Task: estimate the r2SCAN result for Ba3MgSi2 (Ibam).
Answer: phonon free energy at 50 K 23 meV/atom, phonon free energy at 100 K 16 meV/atom, phonon free energy at 200 K -10 meV/atom, phonon free energy at 298 K -48 meV/atom, phonon free energy at 600 K -207 meV/atom and phonon free energy at 1000 K -478 meV/atom

Task: estimate the r2SCAN result for MgSnO3 (R3c).
Answer: phonon free energy at 50 K 72 meV/atom, phonon free energy at 100 K 71 meV/atom, phonon free energy at 200 K 65 meV/atom, phonon free energy at 298 K 51 meV/atom, phonon free energy at 600 K -24 meV/atom and phonon free energy at 1000 K -178 meV/atom

Q: What does r2SCAN give for BiGa$_2$Al(BO$_3$)$_4$ (C2, monoclinic)?
A: The phonon free energy at 50 K is 101 meV/atom, the phonon free energy at 100 K is 100 meV/atom, the phonon free energy at 200 K is 94 meV/atom, the phonon free energy at 298 K is 83 meV/atom, the phonon free energy at 600 K is 17 meV/atom and the phonon free energy at 1000 K is -120 meV/atom.

Task: estimate the r2SCAN result for LaRh$_2$P$_2$ (P4/nmm, tetragonal).
Answer: phonon free energy at 50 K 36 meV/atom, phonon free energy at 100 K 33 meV/atom, phonon free energy at 200 K 17 meV/atom, phonon free energy at 298 K -10 meV/atom, phonon free energy at 600 K -133 meV/atom and phonon free energy at 1000 K -356 meV/atom

Q: What does r2SCAN+rVV10 give for K$_2$HI (Pnma, orthorhombic)?
A: The phonon free energy at 50 K is 39 meV/atom, the phonon free energy at 100 K is 33 meV/atom, the phonon free energy at 200 K is 7 meV/atom, the phonon free energy at 298 K is -28 meV/atom, the phonon free energy at 600 K is -175 meV/atom and the phonon free energy at 1000 K is -428 meV/atom.

Task: estimate the r2SCAN result for CrB-type zirconium monosilicide.
Answer: phonon free energy at 50 K 47 meV/atom, phonon free energy at 100 K 46 meV/atom, phonon free energy at 200 K 35 meV/atom, phonon free energy at 298 K 15 meV/atom, phonon free energy at 600 K -87 meV/atom and phonon free energy at 1000 K -280 meV/atom

Q: What does r2SCAN give for AgCu$_2$MnSe$_4$ (I-42m, tetragonal)?
A: The phonon free energy at 50 K is 24 meV/atom, the phonon free energy at 100 K is 17 meV/atom, the phonon free energy at 200 K is -9 meV/atom, the phonon free energy at 298 K is -47 meV/atom, the phonon free energy at 600 K is -206 meV/atom and the phonon free energy at 1000 K is -476 meV/atom.

Q: What does r2SCAN give for CoNi$_7$Si$_8$ (P-1, triclinic)?
A: The phonon free energy at 50 K is 50 meV/atom, the phonon free energy at 100 K is 48 meV/atom, the phonon free energy at 200 K is 38 meV/atom, the phonon free energy at 298 K is 20 meV/atom, the phonon free energy at 600 K is -78 meV/atom and the phonon free energy at 1000 K is -265 meV/atom.